DFT results

HSE06 with spin–orbit coupling gives AgPSe3 [C2/m] a thermoelectric power of the undoped crystal at 900 K of -29 uV/K.